Simulation summary

With LDA on r²SCAN+rVV10 geometries, we obtain for a wurtzite Al₀.₆₇Sc₀.₃₃N(0001) thin-film capacitor with its top and bottom Mo(110) electrodes shorted together (8 cation planes thick, ordered alloy with zigzag chains of the rarer cation, bcc Mo strained to fit the film, abrupt single-domain model, with W in place of the metal of the electrode's first plane at its top interface, at the top electrode) (remark: the same calculation in r2SCAN+rVV10 missed its lab check; includes any change in the interface's bonding) a switching-induced shift of the electron injection barrier (P away from minus toward the electrode) of -0.43 eV.
Calculations on a shorted metal-ferroelectric-metal structure of Pca2_1 Hf₀.₅Zr₀.₅O₂(001) with N-terminated TiN(111) as top and bottom electrodes (8 cation planes thick, ordered alloy, rock-salt TiN strained to fit the film, abrupt single-domain model, polarization counted from cubic fluorite, with 1 O added for each outermost cation at its top interface, at the top electrode) with RPBE on r²SCAN+rVV10 geometries (remark: the same calculation in r2SCAN+rVV10 missed its lab check; an electrode reconstructed; sensitive to spin; includes any change in the interface's bonding) yield a switching-induced shift of the electron injection barrier (P away from minus toward the electrode) of 1.39 eV.
Calculations on WZ Al₀.₆₇Sc₀.₃₃N(0001) between (0001)-oriented ruthenium plates with no voltage across them (8 cation planes thick, ordered alloy with zigzag chains of the rarer cation, hcp Ru strained to fit the film, abrupt single-domain model, with 1 N added for each outermost cation at its top interface, at the bottom electrode) with TASK on r²SCAN+rVV10 geometries (remark: the same calculation in r2SCAN+rVV10 missed its lab check; includes any change in the interface's bonding) yield a switching-induced shift of the electron injection barrier (P away from minus toward the electrode) of -0.05 eV.
Calculations on a shorted capacitor of polar (Pca21) Hf0.5Zr0.5O2 (001) between Mo(110) electrodes (8 cation planes thick, ordered alloy, bcc Mo strained to fit the film, abrupt single-domain model, polarization counted from cubic fluorite, with Nb in place of the metal of the electrode's first plane at its top interface, at the top electrode) with PBEsol on r²SCAN+rVV10 geometries (remark: the same calculation in r2SCAN+rVV10 missed its lab check; includes any change in the interface's bonding) yield a switching-induced shift of the electron injection barrier (P away from minus toward the electrode) of -0.15 eV.
With RPBE on r²SCAN+rVV10 geometries, we obtain for a polar o-phase (Pca21) Hf₀.₅Zr₀.₅O₂ (001) layer between two grounded Si-terminated CoSi₂ (001) contacts (8 cation planes thick, ordered alloy, fluorite-type CoSi2 strained to fit the film, abrupt single-domain model, polarization counted from cubic fluorite, with 1/2 O removed and 1/2 N added for each outermost cation at its top interface, at the bottom electrode) (remark: the same calculation in r2SCAN+rVV10 missed its lab check; the electrode is strained by up to 5.1%; includes any change in the interface's bonding) a switching-induced shift of the electron injection barrier (P away from minus toward the electrode) of 0.05 eV.
Calculations on a wurtzite-phase GaN(0001) capacitor with NbO₂-terminated SrNbO₃(001) top and bottom electrodes shorted together (8 cation planes thick, cubic perovskite SrNbO3 strained to fit the film, single domain) with PBEsol with a finer k-mesh on r²SCAN+rVV10 geometries (remark: the same calculation in r2SCAN+rVV10 missed its lab check; an interface reacted; sensitive to the k-mesh; includes any change in the interface's bonding) yield a switching-induced shift of the electron injection barrier (P away from minus toward the electrode) of -0.13 eV.
With PBEsol with a finer k-mesh on r²SCAN+rVV10 geometries, we obtain for the HfN(110)/w-AlN(0001)/HfN(110) heterostructure under short-circuit boundary conditions (8 cation planes thick, rock-salt HfN strained to fit the film, abrupt single-domain model) (remark: the same calculation in r2SCAN+rVV10 missed its lab check; includes any change in the interface's bonding) a switching-induced shift of the electron injection barrier (P away from minus toward the electrode) of 1.06 eV.
Calculations on the Zr/o-Hf₀.₅Zr₀.₅O₂/Zr stack in short circuit ((001)-oriented Pca2_1 film, (0001)-oriented metal) (8 cation planes thick, ordered alloy, hcp Zr strained to fit the film, abrupt single-domain model, polarization counted from cubic fluorite) with RPBE on r²SCAN+rVV10 geometries (remark: the same calculation in r2SCAN+rVV10 missed its lab check; the electrode is strained by up to 6.6%; an electrode reconstructed; includes any change in the interface's bonding) yield a switching-induced shift of the electron injection barrier (P away from minus toward the electrode) of -0.58 eV.
With PBEsol on r²SCAN+rVV10 geometries, we obtain for a shorted capacitor of wurtzite Al0.67Sc0.33N (0001) on Mo(110) and under Ti-ended TiN(111) (8 cation planes thick, ordered alloy with zigzag chains of the rarer cation, bcc Mo and rock-salt TiN strained to fit the film, abrupt single-domain model, at the bottom electrode) (remark: the same calculation in r2SCAN+rVV10 missed its lab check; the top electrode is strained by up to 5.6%; includes any change in the interface's bonding) a switching-induced shift of the electron injection barrier (P away from minus toward the electrode) of -0.31 eV.
Calculations on the Pt/o-HfO₂/Pt stack in short circuit ((001)-oriented Pca2_1 film, (111)-oriented metal) (8 cation planes thick, fcc Pt strained to fit the film, abrupt single-domain model, polarization counted from cubic fluorite) with TASK on r²SCAN+rVV10 geometries (remark: the same calculation in r2SCAN+rVV10 missed its lab check; the electrode is strained by up to 6.2%; an electrode reconstructed; includes any change in the interface's bonding) yield a switching-induced shift of the electron injection barrier (P away from minus toward the electrode) of -0.57 eV.
Calculations on ferroelectric t-PbTiO₃(001) (P4mm) between (001)-oriented rhodium plates with no voltage across them (16 cation planes thick, ending in TiO2 below and PbO above, fcc Rh strained to fit the film, abrupt single-domain model, at the top electrode) with TASK on r²SCAN+rVV10 geometries (remark: the same calculation in r2SCAN+rVV10 missed its lab check; carriers spilled into the film in r2SCAN+rVV10, so barriers and fields reflect a pinned band edge, not the interface; includes any change in the interface's bonding) yield a switching-induced shift of the electron injection barrier (P away from minus toward the electrode) of 0.08 eV.
Calculations on a shorted capacitor of wurtzite Al0.75Y0.25N (0001) between Hf(0001) electrodes (8 cation planes thick, ordered alloy with zigzag chains of the rarer cation, hcp Hf strained to fit the film, single domain) with PBEsol with a finer k-mesh on r²SCAN+rVV10 geometries (remark: the same calculation in r2SCAN+rVV10 missed its lab check; the electrode is strained by up to 5.0%; an interface reacted; a band edge may be pinned at the Fermi level; includes any change in the interface's bonding) yield a switching-induced shift of the electron injection barrier (P away from minus toward the electrode) of -0.57 eV.